| compound | space group | functional | remark | magnetization M [Bohr magnetons per atom] |
|---|---|---|---|---|
| NaCdMoF6 | P312 | r2SCAN | - | 0.0 |
| triclinic (POBr3)(P4O8) | P1 | r2SCAN+D4 | - | 0.0 |
| orthorhombic K2P4O11 | Fdd2 | r2SCAN | - | 0.0 |
| beta-divanadium hydride | C2/m | PBE | - | 0.0 |
| BAsO3 | Pc | r2SCAN | - | 0.0 |
| tetragonal CsBaRuO4 | P4/nmm | r2SCAN | - | 0.0 |
| tetragonal Fe6PtGa | P4/mmm | r2SCAN | - | 2.1 |
| Ca2PbCl6 | R-3m | r2SCAN+rVV10 | - | 0.0 |
| monoclinic Pt5Se8 | C2/m | r2SCAN | - | 0.0 |
| tetragonal Li2SiH6 | P42/mnm | r2SCAN | - | 0.0 |
| hexagonal CsZn4SbO7 | P63mc | r2SCAN+rVV10 | - | 0.0 |
| Li7Ni3O10 | C2/m | r2SCAN+U | the magnetic order is undecided | 0.1 |